DFT results

SrAg2F11 (I4/mcm) was studied in DFT-r2SCAN, where its modulus of rigidity equals 19.4 GPa, its Young's modulus E equals 51.1 GPa, its Poisson's ratio ν equals 0.31, its ρ_calc equals 3.93 g/cm3, its B equals 43.8 GPa and its universal anisotropy equals 0.62.
The 119Sn Mössbauer spectrum of ZrSn2F8 (C2/m) was studied in r2SCAN+rVV10, where its tin isomer shift referenced to SnO2 or CaSnO3 equals 3.76 mm/s, its quadrupole splitting (QS) at the Sn site equals 1.94 mm/s, its V_zz at the Sn nucleus equals -23.4 ×10²¹ V/m² and its EFG asymmetry (Sn) equals 0.17.
Within r2SCAN+U, CuCrSbO6 (P4_2nm) is found to have an electron effective mass in the ab plane of 1.3 m_e and an effective electron mass in the c direction of 2.9 m_e.
Within r2SCAN+rVV10, KScSnBr6 (P-31c) is found to have an average electron effective mass of 27.00 m_e.
Within DFT-r2SCAN, Sc3MgAu4 (R-3m) is found to have a width of the energy range where the principal components of Re ε differ in sign of 0.00 eV and a ⟨ε_2^inter⟩ (800–2500 nm) of 31.
LaNi2In5 (Immm) was studied in DFT-r2SCAN, where its ρλ along the worst axis equals 22.1 ×10⁻¹⁶ Ω m².
Within DFT-r2SCAN, LiBaIrF6 (P312) is found to have an electron density-of-states effective mass of 21 m_e, a conduction band effective density of states N_c at 300 K of 2.4e+21 per cm³, a gap to the next-higher conduction band of 0.06 eV, a valence-band hole effective mass of 47 m_e, an effective hole mass for density of states calculations of 31 m_e and an effective DOS N_v (T = 300 K) of 4.4e+21 per cm³.
CaLaMnCrO6 (Pc) was studied in r2SCAN+U, where its energy above hull (E_hull) equals 0.0 meV atom⁻¹ and its ρ_calc equals 5.73 g/cm3.
SrAg2GeSe2S2 (C2) was studied in DFT-r2SCAN, where its V_zz at the Ge nucleus equals 1.65 ×10²¹ V/m², its EFG asymmetry (Ge) equals 0.44, its Ge quadrupolar coupling magnitude equals 7.82 MHz, its highest-frequency Ge NQR line equals 1.28 MHz, its V_zz at the Se nucleus equals 28.7 ×10²¹ V/m² and its EFG asymmetry (Se) equals 0.58.
Within DFT-r2SCAN, TaNbRhCu (Pmmm) is found to have a Nb quadrupolar coupling magnitude of 6.12 MHz, a highest-frequency Nb NQR line of 1.02 MHz, a V_zz at the Rh nucleus of -3.97 ×10²¹ V/m², an EFG asymmetry (Rh) of 0.21, a V_zz at the Cu nucleus of -1.34 ×10²¹ V/m² and an EFG asymmetry (Cu) of 0.22.
Rh2Zn5 (Pbam) was studied in DFT-r2SCAN, where its volume-normalized absorption cross section of a small nanosphere in water (400–700 nm) equals 20 μm²/μm³ and its volume-normalized absorption cross section of a small nanosphere in water (700–1350 nm) equals 5.0 μm²/μm³.
Within r2SCAN+rVV10, La3SiN (Pnma) is found to have a V_zz at the Si nucleus of 1.73 ×10²¹ V/m², an EFG asymmetry (Si) of 0.21, a V_zz at the N nucleus of -0.42 ×10²¹ V/m², an EFG asymmetry (N) of 0.56, a N quadrupolar coupling magnitude of 0.208 MHz and a highest-frequency N NQR line of 0.185 MHz.
Ni6RhCu (Fmmm) was studied in DFT-r2SCAN, where its shortest Ni–Ni distance equals 2.42 Å, its nearest-neighbour Ni–Cu distance equals 2.50 Å and its nearest-neighbour Rh–Cu distance equals 2.51 Å.
Within DFT-r2SCAN, CaCu5P2 (Immm) is found to have a ⟨ε_2^inter⟩ (800–2500 nm) of 18.
MnAmSbO6 (P-31c) was studied in r2SCAN+U, where its magnitude of the Mn spin magnetic moment with spin-orbit coupling equals 2.77 μB, its magnitude of the Am spin magnetic moment with spin-orbit coupling equals 5.21 μB and its net spin magnetisation including spin-orbit coupling equals 8.84 μB per formula unit.
BaAg5Sn2 (Immm) was studied in DFT-r2SCAN, where its width of the energy range where the principal components of Re ε differ in sign equals 0.00 eV and its ⟨ε_2^inter⟩ (800–2500 nm) equals 25.
Within DFT-HSE06, FrAlP2S7 (C2) is found to have a theoretical lowest direct bandgap of 3.73 eV, a theoretical E_g (with SOC) of 3.68 eV and a theoretical min. direct gap (incl. SOC) of 3.72 eV.
Ta3RhAl2C (Fd-3m) was studied in DFT-r2SCAN, where its CIE L* equals 77, its CIELAB a* equals 4, its yellowness (b*) equals -1 and its CIELAB chroma equals 4.
LaY4Cu5 (P4/mmm) was studied in DFT-r2SCAN, where its V_zz at the La nucleus equals -9.70 ×10²¹ V/m², its EFG asymmetry (La) equals 0.00, its La quadrupolar coupling magnitude equals 48.3 MHz and its highest-frequency La NQR line equals 10.4 MHz.
Within r2SCAN shifted to the HSE06 gap, SrAlO(BO3) (Pccn) is found to have a n (E ∥ a, λ = 589 nm) of 1.64, a refractive index at 589 nm for light polarized along b of 1.64 and a refractive index n in the crystallographic c direction at λ = 589 nm of 1.62.
Within DFT-r2SCAN, LiPuF4 (I4_1/a) is found to have a cell volume per atom of 13 Å³/atom.
La8As4PSe3 (R-3m) was studied in r2SCAN+rVV10, where its ⟨ε_2^inter⟩ (800–2500 nm) equals 0.40.
PdPtF6 (R-3) was studied in DFT-r2SCAN, where its rate of change of the band gap with pressure equals 3.6 meV/GPa, its theoretical change in band gap per unit volumetric strain equals -0.15 eV, its theoretical volume deformation potential of the minimum direct band gap equals -1.80 eV, its d(log moment)/d(log volume) equals 0.01 and its B equals 41.9 GPa.
Within r2SCAN+rVV10, Tl3CuO2 (Pnnm) is found to have a cell volume per atom of 21 Å³/atom.
Within DFT-r2SCAN, Ca3Rh4P4 (Immm) is found to have a ρλ along the worst axis of 41.1 ×10⁻¹⁶ Ω m².
Within r2SCAN+rVV10, C6H13CdNO9 (P2_1) is found to have a stiffness coefficient c11 of 46.8 GPa, a stiffness coefficient c12 of 21.3 GPa, a stiffness coefficient c13 of 28.3 GPa, a stiffness coefficient c22 of 43.3 GPa, a stiffness coefficient c23 of 20.3 GPa and a stiffness coefficient c33 of 33.1 GPa.
CsSb2S4 (P-1) was studied in r2SCAN+SOC, where its valence-band spin-splitting energy equals 0.00 meV, its valence-band spin-splitting coefficient α equals 0.00 eV Å, its conduction-electron spin splitting equals 0.00 meV and its linear spin-splitting coefficient of the conduction band equals 0.00 eV Å.
Mg2IrAg (P4/mmm) was studied in DFT-r2SCAN (remark: metallic, and in good metals electrons carry most of the heat), where its Pugh's ratio B/G equals 2.11, its longitudinal sound velocity equals 4.22 km/s, its shear sound velocity equals 2.28 km/s, its average sound velocity equals 2.54 km/s, its Θ_D equals 299 K and its minimum phonon thermal conductivity equals 0.76 W/(m·K).
Li2BiNpTe4 (P2/m) was studied in r2SCAN+rVV10, where its bismuth 6s occupation number per atom equals 2.0, its centre of gravity of the occupied Bi 6s states with respect to the top of the valence band equals -10.91 eV, its bismuth 6p occupation number per atom equals 2.5, its neptunium 6d occupation number per atom equals 2.0, its neptunium 5f occupation number per atom equals 4.2 and its centre of gravity of the occupied Np 5f states with respect to the top of the valence band equals -0.53 eV.
CePt4In (F-43m) was studied in DFT-r2SCAN, where its V_zz at the Ce nucleus equals 0.00 ×10²¹ V/m² and its V_zz at the In nucleus equals 0.00 ×10²¹ V/m².
Tb5S7 (C2/m) was studied in DFT-r2SCAN, where its 450 nm reflectance equals 20 %, its 550 nm reflectance equals 15 %, its 633 nm reflectance equals 14 % and its 650 nm reflectance equals 14 %.
Within DFT-r2SCAN, TaVB (Pnma) is found to have a Ta 5d projected DOS at the Fermi level (states/eV per Ta atom) of 0.47, a V 3d projected DOS at the Fermi level (states/eV per V atom) of 0.94 and a B 2p projected DOS at the Fermi level (states/eV per B atom) of 0.14.